Relaxed structures from a DFT study of these cases:
- a 2-atom Ta cluster on bare NiAl(110)
- a single Ta adatom on bare NiAl(110)
- a 3-atom Ta cluster on bare NiAl(110)
- a 4-atom Ta cluster on bare NiAl(110)

They can include metastable forms and reference structures, such as a clean host or a free molecule. Learned potentials proposed many of the starting structures, and made any amorphous part.

A slab (Al32Ni32Ta4), relaxed in RPBE with the first 32 atoms held:
68
Lattice="11.4299 0 0 -5.7149 8.0822 0 0 0 24.6" pbc="T T F"
Al 1.429 0 2
Al 4.286 0 2
Al 7.144 0 2
Al 10.001 0 2
Ni 0 2.021 2
Ni 2.858 2.021 2
Ni 5.715 2.021 2
Ni 8.572 2.021 2
Al -1.429 4.041 2
Al 1.429 4.041 2
Al 4.286 4.041 2
Al 7.144 4.041 2
Ni -2.858 6.062 2
Ni 0 6.062 2
Ni 2.858 6.062 2
Ni 5.715 6.062 2
Ni 0 0 4.021
Ni 2.858 0 4.021
Ni 5.715 0 4.021
Ni 8.572 0 4.021
Al -1.429 2.021 4.021
Al 1.429 2.021 4.021
Al 4.286 2.021 4.021
Al 7.144 2.021 4.021
Ni -2.858 4.041 4.021
Ni 0 4.041 4.021
Ni 2.858 4.041 4.021
Ni 5.715 4.041 4.021
Al -4.286 6.062 4.021
Al -1.429 6.062 4.021
Al 1.429 6.062 4.021
Al 4.286 6.062 4.021
Al 7.203 0 6.011
Al 9.941 0 6.011
Al 1.427 0 6.132
Al 4.288 0 6.132
Ni -0.027 2.015 6.109
Ni 2.857 1.994 6.127
Ni 5.742 2.016 6.108
Ni 8.572 2.065 6.096
Al 1.43 4.014 6.135
Al 4.285 4.014 6.135
Al -1.43 4.069 6.135
Al 7.145 4.069 6.135
Ni 2.857 6.018 6.096
Ni -2.857 6.088 6.126
Ni 0.027 6.067 6.109
Ni 5.688 6.067 6.108
Ni 5.928 0.001 7.977
Ni 11.217 0 7.977
Ni 8.572 0.001 8.056
Ni 0 4.041 8.111
Ni 5.715 4.042 8.11
Ni 2.858 0.001 8.185
Ni 2.858 4.001 8.178
Ni -2.858 4.082 8.178
Al 1.385 2.014 8.295
Al 4.331 2.014 8.295
Al 7.174 2.054 8.318
Al 9.971 2.054 8.318
Al 1.459 6.029 8.318
Al 4.256 6.029 8.318
Al -1.385 6.069 8.295
Al 7.099 6.069 8.295
Ta 0.717 0.002 10.198
Ta -0.718 8.081 10.198
Ta 2.858 1.361 10.63
Ta -2.858 6.72 10.629

A slab (Al32Ni32Ta4), relaxed in RPBE with the first 32 atoms held:
68
Lattice="11.4299 0 0 -5.7149 8.0822 0 0 0 24.6" pbc="T T F"
Al 1.429 0 2
Al 4.286 0 2
Al 7.144 0 2
Al 10.001 0 2
Ni 0 2.021 2
Ni 2.858 2.021 2
Ni 5.715 2.021 2
Ni 8.572 2.021 2
Al -1.429 4.041 2
Al 1.429 4.041 2
Al 4.286 4.041 2
Al 7.144 4.041 2
Ni -2.858 6.062 2
Ni 0 6.062 2
Ni 2.858 6.062 2
Ni 5.715 6.062 2
Ni 0 0 4.021
Ni 2.858 0 4.021
Ni 5.715 0 4.021
Ni 8.572 0 4.021
Al -1.429 2.021 4.021
Al 1.429 2.021 4.021
Al 4.286 2.021 4.021
Al 7.144 2.021 4.021
Ni -2.858 4.041 4.021
Ni 0 4.041 4.021
Ni 2.858 4.041 4.021
Ni 5.715 4.041 4.021
Al -4.286 6.062 4.021
Al -1.429 6.062 4.021
Al 1.429 6.062 4.021
Al 4.286 6.062 4.021
Ni 0.023 2.004 6.073
Ni 2.858 2.017 6.09
Ni 5.692 2.004 6.073
Ni 8.572 2.044 6.075
Al -1.415 4.048 6.116
Al 1.429 4.047 6.109
Al 4.287 4.047 6.109
Al 7.13 4.048 6.116
Ni -2.857 6.053 6.1
Ni -0.007 6.074 6.097
Ni 2.858 6.066 6.1
Ni 5.722 6.074 6.097
Al -4.27 8.074 6.109
Al -1.444 8.074 6.109
Al 1.436 8.079 6.137
Al 4.279 8.079 6.137
Al -1.342 2.048 8.14
Al 7.056 2.049 8.141
Ni 2.857 4.027 8.087
Ni 0.037 4.056 8.109
Ni 5.677 4.057 8.11
Ni -2.857 8.06 8.114
Ni 8.572 4.018 8.155
Ni -5.648 8.06 8.156
Ni -0.066 8.06 8.157
Al 1.449 2.016 8.308
Al 4.266 2.016 8.307
Al -1.438 6.031 8.34
Al 1.427 6.032 8.29
Al 4.287 6.033 8.294
Al 7.153 6.031 8.339
Ni 2.855 8.041 8.331
Ta 7.082 0.313 10.305
Ta 10.063 0.312 10.304
Ta 8.573 2.568 10.355
Ta 8.574 0.857 12.35
